Calculations on an isolated sheet of ordered W₀.₅Mo₀.₅S₂ in Pmma, No. 51 (2 layers) with PBE0@PBE yield a computed Eg (direct) of 2.864 eV. As measured, bulk W0.5Mo0.5S2 (alloy, P63/mmc) has a smallest direct gap of 1.86 eV (300 K, A exciton transition energy, exciton binding not added).
Calculations on N substituting for O (next to 2 Al and 2 Y) in YAlO3 in R32 (16.7% N) with DFT (r2SCAN) yield a cell parameter a of 5.382 Å, a length of lattice vector c of 13.95 Å, an average distance from the dopant site to its 4 nearest neighbors of 2.106 Å and an atomic volume change ΔΩ/Ω0 of 2.299 %.
With DFT (r2SCAN), we obtain for Pt3NiAl6 in P3m1 a DOS within ~0.4 eV of EF of 0.189 states/eV per atom.
Calculations on the (10-10) surface plane of Ta₂NbP₃ in P-62m, No. 189 (19.7 Å film) with DFT (PBEsol) yield an electron work function of 4.29 eV.
Calculations on a sheet of SbI3 with PET-OMat-S+D3(BJ) (machine-learned potential) yield a mean 2D Young's modulus of 14.24 N/m.
With DFT (LDA), we obtain for vanadium(IV) selenide in P-3m1, No. 164 (remark: not the ground state) a DOS within ~0.2 eV of EF of 0.796 states/eV per atom, a mean carrier speed at the Fermi energy of 3.070 10⁵ m/s and a highest spin moment of any atom of 0.000 Bohr magnetons.
With AM05, we obtain for a neutral interstitial hydrogen atom in eta-Zr₄Pd₂O (28-atom cell, from the pure elements) (remark: doubtful: it includes the strain energy of another functional's geometry) a formation energy of -0.40 eV.
With HSE06@PBE, we obtain for the (100) surface plane of RbGaF₄ in I-4m2, No. 119 (7.4 Å film) a valence band maximum below the vacuum level of 10.50 eV.
Calculations on the (001) surface of CoAl6 in C2/m (6.3 Å film) with DFT (PBE) yield a specific surface energy of 0.89 J m⁻².
With SevenNet-l3i5 (machine-learned potential), we obtain for the (001) surface plane of NaGdO₂ in I4₁/amd, No. 141 (8.0 Å film) a specific surface energy of 0.62 J m⁻².
With DFT (PBE), we obtain for TiPtSe₂Te₂ in P3m1, No. 156 (remark: doubtful: it includes the strain energy of another functional's geometry) a formation energy from the elements of -0.57 eV per atom.
With RPBE, we obtain for a thin (001)-oriented layer of ordered Hf₀.₅Zr₀.₅O₂ (about 8 Å thick ({101} on the underlying tetragonal axes), with Se for the outermost O) a valence band maximum below the vacuum level of 6.30 eV.
With DFT (PBE), we obtain for the (100) surface plane of RhCuAl₄ in I422, No. 97 (12.1 Å film) a nearest-neighbor distance averaged over all atoms of 2.514 Å, a slab thickness between the outermost nuclei of 10.55 Å and a minimum nearest-neighbour distance of 2.464 Å.
With MACE-MPA-0 (machine-learned potential), we obtain for the (10-10) surface of NiAgCu2 in P-3m1 (4.6 Å film) a specific surface energy of 1.03 J m⁻².
Calculations on a sheet of WSSe in R3m (4 layers) with RPBE (remark: doubtful) yield an electron affinity of 3.16 eV.
Calculations on barium trisulfide in P-42₁m, No. 113 with SevenNet-0 (machine-learned potential) yield a formation energy from the elements of -1.08 eV per atom.